## diamond cubic Si, platinum at a substitutional site, charge +1, spin 1/2, about C3v symmetry, nucleus: Pt with 4 Si at 2.36 to 2.37 Å, part of the defect, 2.37 Å from the atom with the most spin
hybrid DFT (HSE06) results
remark: transition-metal guests' couplings missed their lab check; much of the isotropic part may be the PAW potential's error; the orbital term is left out, and may be large
platinum-195 hyperfine interaction principal value of least magnitude: 315 MHz
¹⁹⁵Pt principal hyperfine coupling constant (second largest in magnitude): -556 MHz
¹⁹⁵Pt hyperfine A-tensor eigenvalue of greatest magnitude: -556 MHz
core-polarization part of the isotropic ¹⁹⁵Pt hyperfine coupling: -65.2 MHz

## bare Ru(0001), surface Ru atom (bonded to H and 9 Ru, and to S of the adsorbate; 0.1 Å above the adsorbate-free surface's top heavy atom) beside reacted BuSH (split into C4H9S (on Ru) and H (on Ru)), coverage 0.99 per nm²
r²SCAN ΔSCF on r²SCAN+rVV10 geometries results
remark: its lab check passed, but had no case like this; other products may be lower
ruthenium 3d5/2 electron binding energy below the Fermi level after calibration against a single experimental peak: 279.78 eV
EB(Ru 3d5/2) − EB(substrate Ru 3d5/2): -0.22 eV
Ru 3d5/2 core-level shift excluding final-state screening, relative to the same line of the substrate: -0.20 eV
Ru 3d5/2 XPS shift due to final-state effects, measured from the substrate's own peak: -0.02 eV

## Hf(NEt2)4 adsorbed on β-Si3N4(0001) with 6.0 F and 6.0 NH per nm², molecular adsorption, coverage 0.67 nm⁻²
rev-vdW-DF2//r²SCAN+rVV10 results
remark: not checked against measurements
E_slab+ads − E_slab − E_ads,free: -0.72 eV

## [AsO₂(C₂H₃O₂)(OH)]- in aqueous media, distorted tetrahedral, singlet, ligand bound by 1 carboxyl O; ligand, in any protonation state: acetate
ωB97M-V/SMD//B3LYP-D4 with no outer waters results
As IAO atomic charge: 2.10 e
intrinsic atomic orbital charge on the acetate ligand: -0.53 e
IAO charge q(O_oxo), mean per ligand: -1.07 e
IAO partial charge of the OH ligand: -0.43 e
q_IAO(most positive H): 0.424 e

## gaseous tBuCHO, name: 2,2-dimethylpropanal
CCSD(T)//ωB97X-D3(BJ) results
ionization energy without geometry relaxation: 9.78 eV
first adiabatic ionization energy: 9.48 eV

## CH₃NCH₂ bound to the Si-terminated (210) face of TiSi (unit cell with b < c < a)
RPBE//rev-vdW-DF2 results
remark: the same calculation in rev-vdW-DF2 missed its lab check on binding energies
harmonic Gibbs free energy of adsorption at 10 Pa and 200 °C: 0.72 eV
harmonic Gibbs free energy of adsorption at 10 Pa and 300 °C: 1.00 eV
harmonic Gibbs free energy of adsorption at 10 Pa and 400 °C: 1.27 eV

## Pca2₁ Hf₀.₇₅Zr₀.₂₅O₂ with 6.25% La on cation sites, compensated by vacancies on 1.56% of O sites, no applied stress, one SQS realization with cell contents Hf₂₃Zr₇La₂O₆₃
hybrid DFT (HSE06) results
remark: not checked against measurements
unit-cell parameter a: 5.284 Å
lattice constant b: 5.067 Å
c-axis lattice constant: 5.112 Å

## CuAu-type GaInAs₂, pair made of a vacancy on the gallium sublattice and a vacancy on the arsenic sublattice, alternating In and Ga (001) planes (real alloy largely random), charge state -2
DFT (r2SCAN) results
remark: the vacancy's electrons may be shared out unevenly
⟨q_Bader⟩ over 2 In atoms at 4.2 Å from the defect centre: 0.67 e
⟨q_Bader⟩ over 2 As atoms at 4.3 Å from the defect centre: -0.69 e
⟨q_Bader⟩ over 2 In atoms at 4.3 Å from the defect centre: 0.67 e
⟨q_Bader⟩ over 2 In atoms at 5.1 Å from the defect centre: 0.68 e
net atomic charge from Bader analysis for one Ga atom 5.2 Å from the center of the defect: 0.65 e

## In-Zn-O in the amorphous phase (In:Zn at. ratio 1:1), O atom (neighbours Zn at 1.92 Å (which has 4 O), In at 2.15 Å (6 O), In at 2.18 Å (6 O), In at 2.26 Å (6 O)), quenched structure 4, no defects
LAK ΔSCF on r²SCAN geometries results
remark: not checked against measurements; a learned potential made the glass
core-electron binding energy shift ΔCEBE of O 1s from the O mean in the defect-free film: -0.36 eV

## pristine am-InGaZnO₄ surface, C atom (bonded to 3 H and Pt; one of 3 alike) of intact adsorbed Pt(MeCp)Me3, surface concentration Γ = 0.86 nm⁻²
HSE06 ΔSCF on r²SCAN+rVV10 geometries results
remark: its lab check passed, but had no case like this; one small patch, and a learned potential made the glass
C 1s core ionization energy (relative to the vacuum level of the surface with no adsorbate, calibrated using one experimental peak): 290.07 eV

## amorphous SiO₂ film surface with an areal OH density of 4.1/nm², reaction Mo(CO)6 → Mo(CO)5* + CO at a full inhibitor layer of butanoic acid (bound by nPrCOOH + OH* → C4H7O2* + H2O; 3.4 per nm²), 1.45 nm² supercell, gas pressure 10 Pa
transition-state theory on ωB97M-V//r²SCAN+rVV10 results
remark: not checked against measurements; one patch of a glass that a learned potential made; the slab has a lower form; with estimated vibrations
log10 of net reaction events per site per second at 150 °C, disregarding competing reactions: -9.9
log10 of net reaction events per site per second at 250 °C, disregarding competing reactions: -8.1
log10 of net reaction events per site per second at 350 °C, disregarding competing reactions: -6.9

## gas-phase dissociation BH2(NMe2)⁺ → BH(NMe2)⁺ + H
ωB97M-V//ωB97X-D3(BJ) results
remark: not checked against measurements
dissociation energy D_0: 1.66 eV